DFT results

Compound	Space group	System	Functional	Result	experiment
CaTiGeO5	P21/c	nonmagnetic calculation	r2SCAN meta-GGA	mass per unit volume 4.12 g/cc; cohesive energy E_c 5.97 eV/atom	-
Cs3PdH4F	P4/mmm	-	r2SCAN+rVV10	mass per unit volume 4.49 g/cc; formation energy with respect to competing phases 5 meV per atom; cohesive energy E_c 2.81 eV/atom	-
RbRuHgAs	P4/nmm	-	DFT (PBEsol)	mass per unit volume 7.41 g/cc; DOS(E_F) 0.54 per eV per atom	-
ErOI	P4/nmm	-	r2SCAN+rVV10	mass per unit volume 7.51 g/cc; formation energy with respect to competing phases -135 meV per atom	-
RbIr2P2	I4/mmm	-	r2SCAN+rVV10	mass per unit volume 8.49 g/cc; formation energy with respect to competing phases -101 meV per atom; cohesive energy E_c 5.34 eV/atom; DOS(E_F) 0.22 per eV per atom	-
BaCaRh2H6	Fm-3m	-	DFT (PBEsol)	mass per unit volume 6.12 g/cc; DOS(E_F) 0.19 per eV per atom	-
Cu2TiAl	Fm-3m	-	r2SCAN meta-GGA	mass per unit volume 6.27 g/cc; formation energy with respect to competing phases -40 meV per atom; cohesive energy E_c 4.35 eV/atom; DOS(E_F) 0.40 per eV per atom	-
YSi2B2	I4/mmm	-	r2SCAN meta-GGA	mass per unit volume 4.18 g/cc; cohesive energy E_c 5.13 eV/atom; DOS(E_F) 0.271 per eV per atom	-
Cd2P2O7	C2/m	-	r2SCAN meta-GGA	mass per unit volume 4.82 g/cc; formation energy with respect to competing phases -37 meV per atom; cohesive energy E_c 4.74 eV/atom	Cd2P2O7 (P-1): density 4.965 g/cm³
SrTh2N2F4	I4/mmm	-	r2SCAN meta-GGA	mass per unit volume 7.53 g/cc; formation energy with respect to competing phases 3 meV per atom; cohesive energy E_c 6.48 eV/atom	-
Zr(SeO3)2	P-3	-	r2SCAN meta-GGA	mass per unit volume 3.96 g/cc; formation energy with respect to competing phases 27 meV per atom; cohesive energy E_c 4.85 eV/atom	Zr(SeO3)2 (phase not stated): density 4.3 g/cm³
SbNF8	Cm	-	r2SCAN+D4	mass per unit volume 3.16 g/cc	-
K4ZnO3	C2/m	-	r2SCAN meta-GGA	mass per unit volume 2.72 g/cc; formation energy with respect to competing phases 94 meV per atom; cohesive energy E_c 2.97 eV/atom	-
Li2PdH2	I4/mmm	-	vdW-DF-cx	mass per unit volume 4.15 g/cc; formation energy with respect to competing phases -17 meV per atom; DOS(E_F) 0.08 per eV per atom	-
Pd2PbSb	P-6m2	-	r2SCAN meta-GGA	mass per unit volume 10.59 g/cc; formation energy with respect to competing phases 8 meV per atom; cohesive energy E_c 3.76 eV/atom; DOS(E_F) 0.40 per eV per atom	-
La3CoN	Pnma	-	r2SCAN meta-GGA	mass per unit volume 6.90 g/cc; cohesive energy E_c 4.86 eV/atom; DOS(E_F) 0.462 per eV per atom	-